Calculations on the yttrium iridium copper boride YIr2CuB [P4/mmm] with r2SCAN meta-GGA yield an interband ε2 (3 eV) of 19 and an interband ε2 (5 eV) of 9.2.